{"formula": "Rb4Sb3Br3", "sg": "Cm", "case": "on the lattice of K4Sb3Br3", "xc": "DFT-PBE", "calculated band gap Eg [eV]": 0.00}
{"formula": "Na3Cl2Br", "sg": "I4/mmm, No. 139", "xc": "PW91", "calculated band gap Eg [eV]": 4.63}
{"formula": "ZnSiN2", "sg": "P3m1, No. 156", "case": "under uniaxial strain of +1% in the [0001] direction", "xc": "DFT-r2SCAN", "calculated band gap Eg [eV]": 0.80}
{"formula": "GaAl2As3 (gallium aluminum arsenide)", "sg": "Cmcm, No. 63", "xc": "DFT-PBE", "calculated band gap Eg [eV]": 0.00}
{"formula": "LaSc5Al2O12", "sg": "Cm", "xc": "DFT-PBEsol", "calculated band gap Eg [eV]": 3.86}
{"formula": "Cs2SiF6", "sg": "Fm-3m", "xc": "LDA (VWN)", "calculated band gap Eg [eV]": 7.00}
{"formula": "Cd4SSe2Te", "sg": "P3m1, No. 156", "xc": "TASK", "calculated band gap Eg [eV]": 1.39}
{"formula": "θ-Al2O3", "xc": "GW (G0W0@PBE)", "calculated band gap Eg [eV]": 7.23, "experimental value": "band gap = 7.4 eV (θ)"}
{"formula": "ordered Hf0.75Zr0.25O2", "sg": "P-4m2, No. 115", "case": "-1.6% (100) biaxial strain", "xc": "PBE0@PBE", "calculated band gap Eg [eV]": 6.95}
{"formula": "HfZrMo2O8 (hafnium zirconium molybdenum oxide)", "sg": "C222, No. 21", "xc": "HSEsol", "calculated band gap Eg [eV]": 0.00}
{"formula": "ordered AlP0.6As0.4", "sg": "R3m, No. 160", "xc": "DFT (LDA)", "calculated band gap Eg [eV]": 1.22}
{"formula": "Mn2FeNi", "sg": "P4/mmm", "case": "+0.5% biaxial strain in the (100) plane", "xc": "DFT-PBEsol", "remark": "doubtful", "calculated band gap Eg [eV]": 0.00}